formula; symmetry; case; theory; remark; result
amorphous InGaZnO4 with 6.9 OH per nm²; -; "O atom (in HMoO3; bonded to Mo, and to Ga of the surface) of the adsorbed product of the step O-MoO2Cl* + H2O → O-MoO2(OH)* + HCl (earlier: MoO2Cl2 binds at O-H and loses Cl as HCl), coverage 0.86 per nm²"; HSE06 ΔSCF on r²SCAN+rVV10 geometries; "its lab check passed, but had no case like this; one small patch, and a learned potential made the glass; the surface is metastable, as it has a lower form; the product may have lower forms"; "O 1s BE (vs. E_vac of the adsorbate-free surface, one-point calibration to experiment) 536.16 eV; ΔBE(O 1s) vs. the substrate peak 1.62 eV"
gas-phase EI fragmentation CrO2(OH) + e⁻ → [CrO(OH)]⁺ + O + 2e⁻; -; -; CCSD(T)//ωB97X-D3(BJ); "not checked against measurements; some of this molecule's thresholds have a large triples correction; spin-contaminated"; thermochemical threshold at 0 K 13.64 eV
pseudomorphic Al on Pd(100); -; -; r²SCAN+rVV10; -; lattice misfit of the film to the substrate, relative to the film's own fcc (100) (positive = film under tensile strain) -2.5 %
N2_ads on ruthenium (0001); -; -; optB88-vdW//rev-vdW-DF2; the same calculation in rev-vdW-DF2 missed its lab check; "binding energy to the surface (negative if bound) -0.73 eV; reaction energy of formation from gaseous NH3 and gaseous H2 0.82 eV"
clean (110)-oriented InP surface; -; "surface In atom (bonded to 3 P, and to S of the adsorbate; 0.4 Å below the adsorbate-free surface's top heavy atom) beside intact adsorbed EtSH, θ = 0.68 nm⁻²"; PBEsol ΔSCF on r²SCAN+rVV10 geometries; "its lab check passed, but had no case like this; its calibration, in a metal, may not carry over"; In 3d5/2 BE (vs. E_vac of the adsorbate-free surface, one-point calibration to experiment) 449.20 eV
bare tantalum(110); -; aniline adsorbed, A = 1.23 nm² per cell; transition-state theory on r²SCAN+rVV10; -; "activation energy of non-dissociative desorption at 250 °C (Arrhenius) 3.97 eV; log10 of the pre-exponential factor for molecular desorption in s⁻¹ at 250 °C 19.5; lg(k_des/s⁻¹), molecular desorption, T = 150 °C -27.8; lg(k_des/s⁻¹), molecular desorption, T = 250 °C -18.8; lg(k_des/s⁻¹), molecular desorption, T = 350 °C -12.6; lg(k_des/s⁻¹), molecular desorption, T = 450 °C -8.2"
ZrO2 (polar orthorhombic, No. 29) doped with La and Nb on 12.5% and 12.5% of the cation sites respectively; -; unstressed, disorder represented by a single Zr24La4Nb4O64 quasirandom cell; DFT-LDA; "not checked against measurements; the polar phase is strongly distorted"; "a-axis lattice parameter 5.250 Å; b-axis lattice constant 5.075 Å; cell parameter c 5.108 Å"
*SiHF → *SiH + *F on TaSi2(10-12) (Si-terminated); -; -; r²SCAN+rVV10//rev-vdW-DF2; "the same calculation in rev-vdW-DF2 missed its lab check; the surface itself rearranges"; Ea from the adsorbed reactant 0.70 eV
Al(CH3)Cl2* → AlCl2* + CH3* on Co(0001); -; -; rev-vdW-DF2; "this method missed its lab check; no saddle, as the path falls straight to the products; a reactant or product has no intact minimum"; maximum energy along the proposed reaction path, relative to the gas-phase reactant -1.42 eV
e + SnH2(THF) → SnH(THF)⁻ + H (gas-phase dissociative attachment, anion as a weakly bound complex of fragments); -; thf: tetrahydrofuran; CCSD(T)//ωB97X-D3(BJ); not checked against measurements; thermochemical threshold at 0 K 1.86 eV
4H-SiC; P63mc; Nb on Si's site, on the 2a site with 4 C neighbours at a mean 1.88 Å; DD-RSH-CAM; -; "most positive stable charge state 1 e; minimum stable charge state -1 e"
bare Mo(110); -; "C atom (in C10H24MoN3; bonded to 3 H and C; one of 6 alike) of reacted Mo(NtBu)2(NMe2)2 (split into C10H24MoN3 (on Mo) and C2H6N (on Mo)), coverage 0.65 per nm²"; r²SCAN+rVV10; other products may be lower; "shortest C-H bond distance 1.09 Å; largest bond length d(C–H) 1.11 Å; d(C–C) 1.53 Å; Δz above the uppermost heavy atom of the adsorbate-free surface 3.0 Å"
Al(acac)I2 adsorbed on Al/Sc-terminated Al3Sc(111); -; acac: acetylacetonate; rev-vdW-DF2; this method missed its lab check on binding energies; "harmonic Gibbs free energy of adsorption at 10 Pa and 200 °C -0.81 eV; harmonic Gibbs free energy of adsorption at 10 Pa and 300 °C -0.50 eV; harmonic Gibbs free energy of adsorption at 10 Pa and 400 °C -0.19 eV"
wurtzite Al0.83Sc0.17N containing 8.33 at.% indium relative to total cations; -; σ = 0, Al36Sc8In4N48 SQS (one configuration), lowest path found for P reversal of 48 f.u., no constraint on the path; DFT-LDA; not checked against measurements; activation barrier for ferroelectric switching 80.2 meV per formula unit
β-Ga2O3; C2/m; vacancy of O, on the O site with 3 Ga neighbours at a mean 1.91 Å, net spin 0 μB at charge +2 and 1 μB at charge +1, in a metastable form at charge +2; HISS; "one charge is never the lowest (negative U); this method missed its lab check"; "ε(1+/2+) − Ev 3.86 eV; Ec − ε(1+/2+) 1.53 eV"
Al–Tc pair (neutral atoms, isolated); -; lowest state found, head-on (180° c.m. scattering), c.m. energies; scalar-relativistic CCSD(T); not checked against measurements; "classical turning point at 1 eV 1.822 Å; classical turning point at 3 eV 1.705 Å; classical turning point at 30 eV 1.267 Å; classical turning point at 100 eV 0.997 Å; classical turning point at 300 eV 0.747 Å; classical turning point at 1000 eV 0.513 Å"